## the reaction CH3CC(O)CCHCHC* + O* → CH2CC(O)CCHCHC* + OH* on Ir(111)
harmonic transition-state theory on r2SCAN+rVV10//rev-vdW-DF2 results
remark: the same calculation in rev-vdW-DF2 missed its lab check on barriers
log10 of the forward reaction rate per site in s⁻¹ at unit coverages and 200 °C: -0.2
log10 of the forward reaction rate per site in s⁻¹ at unit coverages and 300 °C: 2.2
log10 of the forward reaction rate per site in s⁻¹ at unit coverages and 400 °C: 3.8
lg(k_rev/s⁻¹) at 300 °C, site-normalised, unit coverages: 2.6

## amorphous Si3N4 surface with 4.3 NH2 nm⁻² and 4.3 NH nm⁻², reaction N-[C6H12BO2]* + MoCl5 → N-MoCl4* + [C6H12BO2]Cl at a full inhibitor layer of pinacolborane (bound by HBpin + H* → BC6H12O2* + H2; 1.7 per nm²), less one molecule per cell,, 1.16 nm² of surface per supercell
r2SCAN+rVV10 results
remark: one patch of a glass that a learned potential made; the slab has a lower form
d(B–Cl) of the reacting pair at the TS: 1.89 Å
d(Mo–N) of the reacting pair at the TS: 2.10 Å
d(B–N) of the reacting pair at the TS: 2.25 Å
d(Mo–Cl) of the reacting pair at the TS: 2.52 Å